Computed values

* Mg3CdS4 (space group P-43m), neutral S vacancy, S-rich: DFT (r2SCAN) E_f 4.00 eV
* orthorhombic WMoO6 (1 1 1) surface (space group Amm2): DFT (r2SCAN) surface energy σ 0.56 J m-2
* rhombohedral Ti5CN4 (space group R-3m), V_{N}^{0}, N-rich: DFT (r2SCAN) E_f 2.94 eV
* cubic NaLi2Sb (space group Fm-3m): r2SCAN+rVV10 net spin moment 0.00 μB/atom
* Zr2CuGa3 (space group Cm): r2SCAN+rVV10 (remark: 32% if the elements aren't told apart) fraction of the Wulff shape covered by the predominant {hkl} family 17 %
* Y5Zr3N8 (space group R-3m), interstitial C: DFT (r2SCAN) interstitial carbon binding energy -3.44 eV, relaxation volume Ω_rel of an interstitial carbon atom 13.7 Å3, change in total magnetic moment of the cell on adding one C atom 0.00 μ_B
* tetragonal Ni6GeSi (space group P4/mmm): DFT (r2SCAN) heat of formation -0.34 eV per atom
* LuAuAl (space group Pnma): DFT (r2SCAN) crystallographic density Dx 11.18 g/cm³, signed distance to the hull of all other phases (positive above) 6 meV/atom, cohesive energy Ec 4.60 eV per atom, Fermi-level density of states 0.46 per eV per atom
* triclinic Cd3(BO3)2 (space group P-1): r2SCAN+rVV10 heat of formation -1.95 eV per atom
* hexagonal Hf3CdC2 (space group P6_3/mmc): DFT (r2SCAN) G 95 GPa, E 236 GPa
* CaAl28O42 (space group R-3), no spin: DFT (r2SCAN) V/N 8.8 A^3/atom
* tetragonal Cu2BeGeS4 (space group I-4): r2SCAN+rVV10 B0 92 GPa
* HgPb4 (space group R-3m): r2SCAN+rVV10 elongation of the equilibrium crystal habit 1, flatness of the minimum-surface-energy crystal shape 1.041, area-averaged γ of the equilibrium crystal shape (ECS) 0.46 J m-2, 5 nm particle formation energy 0.117 eV per atom, equilibrium morphology sphericity 0.94
* ZrO2 (space group Pca21): hybrid DFT (HSE06) theoretical Eg 5.49 eV [observed: ZrO2 (phase not stated): band gap 5.8 eV (indirect)]
* tetragonal BeSiP2 (space group I-42d): DFT (r2SCAN) heat of formation -0.45 eV per atom
* Ho5SbTe5 (space group C2/m): r2SCAN+rVV10 minimum anti-site pair energy 0.48 eV
* hexagonal Y2O2S (space group P-3m1): DFT (r2SCAN) electronic contribution to the dielectric constant from r2SCAN 4.73
* hexagonal KSnAs (space group P6_3mc): r2SCAN+rVV10 net spin moment 0.00 μB/atom
* alpha-Ga2O3 (space group R-3c), start: r²SCAN: G0W0 from r2SCAN minimum direct gap from r²SCAN-based G₀W₀ 5.13 eV, Eg,dir − Eg (G0W0 on r2SCAN) 0.25 eV [observed: smallest direct gap 5.3 eV (α (corundum))]
* tetragonal UPt8 (2 1 1) surface (space group I4/mmm): DFT (r2SCAN) surface energy σ 1.79 J m-2
* monoclinic HgXe7I8F56 (2 0 -1) surface (space group C2/m): r2SCAN+rVV10 surface energy σ 0.20 J m-2
* monoclinic Mg8Hg8Zn16OS31 (space group Cm): r2SCANh theoretical Eg 2.49 eV
* tetragonal Nd2Ti2O5Se2 (space group I4/mmm): DFT (r2SCAN) heat of formation -3.07 eV per atom
* tetragonal Ru3Ge (space group P4/mmm): DFT (PBEsol) heat of formation 0.00 eV per atom
* rhombohedral Li4Hf2Si3O12 (space group R-3c): evGW0 theoretical Eg 7.84 eV
* KInCr2O8 (space group R-3), (0001) surface: band alignment (HSE06, as a correction to r2SCAN+rVV10) HSE06 limiting barrier height for carriers from CdTe 0.34 eV, VBO for holes coming from CdTe (HSE06, most stable face) 2.14 eV, conduction-band discontinuity with respect to CdTe (HSE06 hybrid functional, lowest-energy surface) 0.34 eV
* SnP4O12 (space group Pbcn): hybrid DFT (HSE06) theoretical min. direct gap 5.69 eV
* Nd3CuGe3 (space group C2/m): DFT (r2SCAN) heat of formation -0.83 eV per atom
* rhombohedral Y2Co15Ga2 (0001) surface (space group R-3m), slab: large: RPBE RPBE-calculated hydrogen adsorption energy ΔE_H* -0.63 eV, RPBE-calculated nitrogen adsorption energy ΔE_N* -1.50 eV, RPBE adsorption energy difference E_ads(H) − E_ads(N) 0.86 eV
* rhombohedral Ba15CaHf4Ti12O48 (space group R3m): hybrid DFT (HSE06) theoretical energy gap including spin-orbit interaction 4.29 eV, crystallographic density Dx 6.50 g/cm³, signed distance to the hull of all other phases (positive above) 8 meV/atom
* InCr4Se8 (space group F-43m): hybrid DFT (HSE06) theoretical Eg 0.00 eV
* trigonal CaCu2S2 (space group P-3m1), V_{Cu}^{0}, Cu-rich: DFT (r2SCAN) E_f 0.07 eV